r2SCAN+rVV10 run on hydrogen-passivated silicon (111) surface outside the reaction site, reaction SiH3Cl(g) → SiH2Cl* + H* (dissociative adsorption) at two neighbouring top atoms (bare Si and bare Si), 1.15 nm² surface cell (remark: this method missed its lab check on barriers) finished: activation barrier relative to the adsorbed state = 0.09 eV, transition-state energy relative to the separated reactants = -0.18 eV, ΔE‡_rev = 2.35 eV, energetic span of the reaction path (largest rise from any state to a later one) = 0.09 eV
optB88-vdW//r2SCAN+rVV10 run on SiOCH, modeled as methylated amorphous SiO₂ with 2.8 Si-CH₃ and 1.4 OH per nm², reaction O-H* + Si(OH)(OtBu)3 → O-Si(OtBu)3* + H2O (Si(OH)(OtBu)3 = tris(tert-butoxy)(hydroxy)silane), 1.45 nm² supercell (remark: r2SCAN+rVV10 missed its lab check on barriers; one patch of a glass that a learned potential made; the slab may have a lower form) finished: activation energy from the adsorbed state = 1.60 eV, transition-state energy relative to the separated reactants = 0.23 eV